According to r²SCAN, K4Pd2S5O [Cm, No. 8] has a cell volume per atom of 21.7 Å³ per atom.